Simulation summary

Formula  Space group  Method  Formation enthalpy [eV/atom]
antiperovskite MgNi3C  -  PBEsol  -0.17
La4BC5  #65  r2SCAN  -0.34
NaPtSi  #62  r2SCAN+rVV10  -0.58
CaBiO2I  Cmcm  HSE06  -1.85
Rb2AtI6Br  #1  r2SCAN+rVV10  -0.73
BaPdTe  P-6m2  r2SCAN+rVV10  -1.35
Ba4OI6  #186  r2SCAN+rVV10  -2.31
KLi2In3As4  I-4m2  r2SCAN  -0.56
TaPt3  #51  r2SCAN  -0.76
BiRhO3  #161  r2SCAN  -1.06
Ba4CdGa  #123  r2SCAN  -0.29
Au5Ga4Sb3  #166  r2SCAN+rVV10  -0.08